rev-vdW-DF2 run on Fe-doped 2H-WSe2 monolayer (free-standing) with Fe replacing W and a neighbouring adsorbed H atom finished: charge state with the lowest formation energy at midgap E_F = 0.00 e
HSE06 run on substitutional O2 on the Te site in a freestanding 2H-MoTe2 monolayer finished: charge state with the lowest formation energy at midgap E_F = 0.00 e, highest thermodynamically stable charge state = 0.00 e, smallest stable q (signed) = -1 e
dielectric-dependent range-separated hybrid r2SCAN run on P-doped puckered SnSe monolayer, P on the Se sublattice, free-standing finished: charge state with the lowest formation energy at midgap E_F = -1 e, highest thermodynamically stable charge state = 1 e, smallest stable q (signed) = -1 e
dielectric-dependent range-separated hybrid r2SCAN run on Pt at the Pd site of monolayer PdSe2 in the pentagonal phase (free-standing) finished: charge state with the lowest formation energy at midgap E_F = 0.00 e, sole stable charge state = 0.00 e
r2SCAN+rVV10 run on P-doped puckered SnS monolayer, P on the S sublattice, free-standing finished: charge state with the lowest formation energy at midgap E_F = -1 e
dielectric-dependent range-separated hybrid r2SCAN run on Si_Hf in free-standing monolayer 1T-HfS2 finished: charge state with the lowest formation energy at midgap E_F = 0.00 e, highest thermodynamically stable charge state = 2 e, smallest stable q (signed) = -2 e
dielectric-dependent range-separated hybrid r2SCAN run on P on S's site in free-standing monolayer WSSe (Janus 2H) finished: charge state with the lowest formation energy at midgap E_F = -1 e, highest thermodynamically stable charge state = 0.00 e, smallest stable q (signed) = -1 e
rev-vdW-DF2 run on freestanding 2H-MoSe2 monolayer with one Mo vacancy finished: charge state with the lowest formation energy at midgap E_F = 0.00 e
HSE06 run on NH on P's site in free-standing monolayer phosphorene (remark: a charge is only barely stable) finished: charge state with the lowest formation energy at midgap E_F = 0.00 e, highest thermodynamically stable charge state = 1 e, smallest stable q (signed) = -1 e
rev-vdW-DF2 run on Co_Mo in free-standing monolayer 2H-MoS2 finished: charge state with the lowest formation energy at midgap E_F = 0.00 e
dielectric-dependent range-separated hybrid r2SCAN run on zinc on the boron site in freestanding monolayer h-BN finished: charge state with the lowest formation energy at midgap E_F = -1 e, highest thermodynamically stable charge state = 1 e, smallest stable q (signed) = -1 e
rev-vdW-DF2 run on P at the S site of monolayer PdS2 in the pentagonal phase (free-standing) finished: charge state with the lowest formation energy at midgap E_F = 0.00 e
rev-vdW-DF2 run on Se-doped puckered GeSe monolayer, Se on the Ge sublattice, free-standing finished: charge state with the lowest formation energy at midgap E_F = -1 e
r2SCAN+rVV10 run on Nb on S's site in free-standing monolayer 2H-WS2 finished: charge state with the lowest formation energy at midgap E_F = 0.00 e
HSE06 run on an adatom of Al on free-standing monolayer GaSe finished: charge state with the lowest formation energy at midgap E_F = 1 e, highest thermodynamically stable charge state = 1 e, smallest stable q (signed) = -1 e
rev-vdW-DF2 run on adsorbed Bi atom (Bi_ad) on free-standing monolayer 1T-PtS2 finished: charge state with the lowest formation energy at midgap E_F = 0.00 e
r2SCAN+rVV10 run on interstitial tellurium within the layer of free-standing single-layer 2H-WTe2 finished: charge state with the lowest formation energy at midgap E_F = 0.00 e
dielectric-dependent range-separated hybrid r2SCAN run on adsorbed C atom (C_ad) on free-standing monolayer 1T-PtSe2 finished: charge state with the lowest formation energy at midgap E_F = 0.00 e, highest thermodynamically stable charge state = 1 e, smallest stable q (signed) = -1 e
dielectric-dependent range-separated hybrid r2SCAN run on S adatom on a freestanding GaS monolayer finished: charge state with the lowest formation energy at midgap E_F = 0.00 e, highest thermodynamically stable charge state = 1 e, smallest stable q (signed) = -1 e
dielectric-dependent range-separated hybrid r2SCAN run on adsorbed In atom (In_ad) on free-standing monolayer 1T-SnS2 finished: charge state with the lowest formation energy at midgap E_F = 1 e, highest thermodynamically stable charge state = 1 e, smallest stable q (signed) = -1 e
dielectric-dependent range-separated hybrid r2SCAN run on NH incorporated substitutionally on the selenium sublattice of a free-standing InSe monolayer finished: charge state with the lowest formation energy at midgap E_F = 0.00 e, sole stable charge state = 0.00 e
r2SCAN+rVV10 run on substitutional O at the N site in a freestanding β-ZrNCl monolayer finished: charge state with the lowest formation energy at midgap E_F = 1 e
r2SCAN+rVV10 run on Sn_Bi in free-standing monolayer BiOCl finished: charge state with the lowest formation energy at midgap E_F = 1 e